DFT results

Si$_{0.5}$Ge$_{0.5}$(100)(2×1) at 1 ML H coverage (one H on each dimer atom), reaction Ge-H* + Si3H8 → Ge-SiH(SiH3)2* + H2, lateral cell area: 1.22 nm² by r2SCAN+rVV10 (remark: one random arrangement of the alloy) → Si–Ge bond length of the newly formed bond in the product 2.39 Å